Simulation summary

| Crystal | Symmetry | Method | Remark | Bulk elastic modulus [GPa] |
|---|---|---|---|---|
| AlPt$_2$Mn | Cmmm | PET-OMat-S (machine-learned potential) | not the ground state | 150 |